First-principles data

formula & space group & method & calculated E$_{g}$ [eV] \\
\hline
CuBi$_{2}$S$_{4}$ & C2/m, monoclinic & PBEsol+DMFT & 0.00 \\
Te$_{3}$SeO$_{8}$ & Pm, monoclinic & HSE06+D3 & 4.75 \\